According to LAK, Fe6Sn3SiGe2 [P3m1] (remark: doubtful: it includes the strain energy of another functional's geometry) has an energy relative to the composition-weighted average of Fe2SnGe and Fe2SnSi in their P-6m2 forms of -4.808 meV/atom.